Computed values

## Nb2CoCu (space group I4/mmm), +1.5% uniaxial strain along [110]
SG4 results
density of states within about 0.2 eV of the Fermi energy: 0.937 states/eV per atom

## V3BC3 (space group Imm2)
BEEF-vdW results
ΔHf: -0.03 eV per atom

## PbMg2Se2Te (space group Immm), +1.5% uniaxial strain along [001]
DFT-r2SCAN results
directionally averaged hole effective mass (harmonic mean): 0.150 m0
strain energy per atom: 1.571 meV per atom
tension-positive uniaxial stress: 1.302 GPa

## V4W (space group R-3m), at 4.5 GPa
DFT-r2SCAN results
density of states within about 0.2 eV of the Fermi energy: 1.349 states/eV per atom

## C10H4I2N4S4 (space group P21/c)
TM results
directionally averaged hole effective mass (harmonic mean): 0.880 m0

## CsBaP (space group P4/nmm)
DFT-PBEsol results
lowest zone-centre optic mode frequency (negative when imaginary): 21.75 cm^-1

## Ni2MoTe6 (space group C2/m)
r²SCAN+rVV10 results
remark: not the ground state; doubtful: the cells may differ in a second way, such as a distortion that only some of them made, so their differences needn't come from the stated change
density of states within about 0.2 eV of the Fermi energy: 0.396 states/eV per atom
highest spin magnetic moment among all atomic sites: 2.163 Bohr magnetons

## Kr (space group P63/mmc), +1% uniaxial strain along [1-100]
r²SCAN+D3(BJ) results
cell volume per atom: 46.6 Å3/atom

## Te2Se (space group P63mc), started as Cmc21
RPA@r²SCAN results
ΔHf: 0.08 eV per atom

## HgZn4S3Se2 (space group Imm2), +2.4% biaxial strain in the (100) plane, other dimensions held
DFT-PBEsol results
calculated smallest valence-to-conduction band gap at the same k-point: 0.698 eV

## NiAlCl6 (space group C2/m)
DFT (LDA) results
magnetic moment: 0.12 μB/atom

## AlGaSe3 (space group Pmm2)
DFT (LDA) results
remark: doubtful: it includes the strain energy of another functional's geometry
ΔHf: -0.66 eV per atom

## TaNb5C6 (space group Amm2)
PET-OMat-S (machine-learned potential) results
ΔHf: -0.15 eV per atom

## SrPbSnO4 (space group Cmcm)
DFT-PBEsol results
calculated energy gap: 2.67 eV

## Lu2Si2S7 (space group C2/m)
HSE06+BSE results
refractive index at 589 nm including excitonic effects: 2.642

## Al4CN2Se (space group I-42m)
DFT-HSE06 results
ΔHf: -0.83 eV per atom

## Sn3CuAu2 (space group R-3c)
DFT-PBEsol results
cell volume per atom: 21.2 Å3/atom

## In4Pd6SnPb (space group C2/m), +0.5% biaxial strain in the (100) plane
PET-OMat-S (machine-learned potential) results
cell volume per atom: 19.0 Å3/atom

## In4AlN4As (space group R3m), -2.4% uniaxial strain along [0001]
DFT-PBEsol results
tension-positive uniaxial stress: -4.434 GPa

## TiSi (space group P213), on the lattice of MnSi
PBEsol+SOC results
calculated energy gap: 0.00 eV
lab value: unstrained TiSi (Pnma): band gap 0 eV (metallic, no gap)

## CoI3 (space group C2/m), +1.6% uniaxial strain along [010]
rev-vdW-DF2 results
remark: doubtful
me*: 1.09 m0

## BaAgNaSe2 (space group Cmme)
DFT (LDA) results
remark: doubtful: it includes the strain energy of another functional's geometry
ΔHf: -1.02 eV per atom

## C10H8Cl2CuI2N2 (space group P-1), +1% uniaxial strain along [100]
rVV10 results
directionally averaged hole effective mass (harmonic mean): 1.893 m0
highest spin magnetic moment among all atomic sites: 0.529 Bohr magnetons
strain energy per atom: 0.063 meV per atom
tension-positive uniaxial stress: 0.119 GPa

## GaAl2Bi3 (space group P3m1)
DFT-PBEsol results
lowest zone-centre optic mode frequency (negative when imaginary): 21.33 cm^-1

## Hf2VS6 (space group R-3), at 3 GPa
r²SCAN+D3(BJ) results
magnetic moment: 0.11 μB/atom

## La2ScTe (space group R-3m)
DFT-PBEsol results
remark: without LO-TO splitting
highest-frequency Γ mode without LO–TO splitting: 182 cm^-1

## Ru4IrCoSi2 (space group P-4m2)
DFT-r2SCAN results
magnetic moment: 0.59 μB/atom

## Nb2Ta2S5Se3 (space group P3m1), at 3 GPa
r²SCAN+rVV10 results
density of states within about 0.4 eV of the Fermi energy: 0.478 states/eV per atom

## YInTa2O8 (space group P2)
DFT-r2SCAN results
mean In-site bond distance (CN = 8): 2.435 Å

## Sc2Ge2S7 (space group C2/m)
MACE-MPA-0 (machine-learned potential) results
remark: without LO-TO splitting
highest-frequency Γ mode without LO–TO splitting: 362 cm^-1

## BaMnS2O8 (space group R-3)
MACE-MPA-0 (machine-learned potential) results
lowest zone-centre optic mode frequency (negative when imaginary): 81.44 cm^-1

## Cd2Pb2SeTe3 (space group Amm2)
DFT-PBEsol results
me*: 0.26 m0